Calculated properties

orthorhombic GeS2 (space group Fdd2, #43), +3% [001]/[010] shear strain / hybrid DFT (HSE06) / theoretical direct band gap 3.712 eV